r2SCAN with semicore states predicts that a Zn atom (bonded to 4 O at 1.85 to 2.15 Å) in amorphous InGaZnO4 of low density (5.24 g/cm³) (defect-free, quenched sample 4) (remark: such values missed their lab check; a learned potential made the glass) has a ⁶⁷Zn C_Q of -34.5 MHz. HSE06 on r2SCAN geometries gives a Zn atom (bonded to 4 O; 3.04 Å from the defect) at an O vacancy (charge +2; the missing O was bonded to 4 In; nearest metals In at 2.1 Å, In at 2.3 Å, In at 2.6 Å, In at 2.7 Å and Zn at 3.0 Å) in non-crystalline In-Zn oxide of metal composition In:Zn = 1:1 (remark: such values missed their lab check; a learned potential made the glass; includes a lasting rearrangement of the glass) a ⁶⁷Zn C_Q of 14.3 MHz. r2SCAN meta-GGA gives a Zn atom (bonded to 4 O at 1.88 to 2.19 Å) in amorphous 1:4:1 indium-gallium-zinc oxide (quenched structure 2, no defects) (remark: such values missed their lab check; a learned potential made the glass) a ⁶⁷Zn C_Q of 47.5 MHz and a quadrupolar asymmetry of 0.46. r2SCAN meta-GGA gives a Zn atom (bonded to 4 O; 3.01 Å from the defect) at interstitial H (charge +1; as a hydroxyl; nearest metals Ga at 2.4 Å, In at 2.5 Å, Zn at 2.6 Å, In at 2.6 Å and Zn at 3.0 Å) in amorphous 2:1:1 indium-gallium-zinc oxide (remark: such values missed their lab check; a learned potential made the glass) a ⁶⁷Zn C_Q of -14.7 MHz and a quadrupolar asymmetry of 0.07.